Calculated properties

HSE06 run on Cd2ZnHgSe2Te2 in Cm, No. 8 (remark: doubtful: it includes the strain energy of another functional's geometry) finished: energy of mixing from CdZnSeTe and CdHgSeTe in the R3m structure = -1.766 meV/atom